Simulation summary

Within PBE, SnPbZr6O8F12 (space group F-43m) (remark: doubtful: it includes the strain energy of another functional's geometry) is found to have an energy of mixing from PbZr3O4F6 and SnZr3O4F6 in the Fm-3m structure of -0.093 meV/atom.